r²SCAN+U predicts that Li4Co3O7 in P-1 has a mean Bader basin volume (Li) of 2.8 Å³, a mean Bader basin volume (Co) of 6.9 Å³ and a mean Bader basin volume (O) of 11.4 Å³.